Calculated properties

r²SCAN gives Pb6SSe5 (C2/m) a volume of 29 Å³ per atom.

HISS+SOC gives BaW2Se6 (C2/m) (remark: doubtful) a hole mass (harmonic mean over directions) of 0.540 m_e.